{"formula": "Ta₄NbFe", "sg": "C2/m", "xc": "r2SCAN+rVV10", "remark": "doubtful: it includes the strain energy of another functional's geometry", "mixing enthalpy with respect to C2/m Ta₅Fe and C2/m Nb₅Fe [meV atom⁻¹]": -16.97}